Simulation summary

| Compound | Space group | Functional | Energy offset between the first and second valence bands [eV] |
|---|---|---|---|
| SrSiB₂O₆ | No. 148 | r2SCAN | 0.05 |